{"formula": "magnesium ruthenium silicide MgRuSi4", "sg": "I4/mcm", "xc": "r²SCAN", "resistivity times mean free path along worst axis [×10⁻¹⁶ Ω m²]": 115}